DFT results

As measured, In0.5Al0.5N (alloy, wurtzite, P63mc) has an optical gap of 2.56 eV (film, sputtered on sapphire, degenerate n-type 10^20-10^21 cm-3, Burstein-Moss shifted). ordered In0.5Al0.5N (Pmc2_1) was studied in DFT-PBE, where its computed band-gap energy equals 1.24 eV.